First-principles data

DFT-HSE06 run on wurtzite GaN in #186, V_N-V_Ga pair, charge -1, spin 1/2, about C1 symmetry, nucleus: Ga with 4 N at 1.95 Å, 3.49 Å from the atom with the most spin finished: CQ(⁶⁹Ga) = 1.70 MHz, quadrupolar asymmetry parameter ηQ = 0.83, net spin within the atom's Voronoi cell = -0.002 electrons, atomic p spin population ρp (PAW sphere) = -0.001 electrons
r2SCAN on HSE06 geometries run on beta-Ga2O3 in #12, As_O, charge 0, spin 1/2, on the O site with 3 Ga at a mean 1.91 Å, about Cs symmetry, nucleus: Ga with 3 O at 1.83 to 1.84 Å and 1 As at 2.26 Å, 2.26 Å from the atom with the most spin (remark: this charge is never the stable one) finished: CQ(⁶⁹Ga) = -5.61 MHz, net spin within the atom's Voronoi cell = 0.008 electrons
PBEsol on HSE06 geometries run on monoclinic InGaZnO4 in #10, Zn_Ga-Zn_Ga pair, Ga and Zn ordered in rows, charge +1, spin 3/2, about Cs symmetry, nucleus: Ga with 5 O at 1.84 to 2.15 Å, 3.97 Å from the atom with the most spin, mean of 2 alike (remark: a mean over unlike nuclei or directions; the sign means little, as η is near 1) finished: CQ(⁶⁹Ga) = -13.0 MHz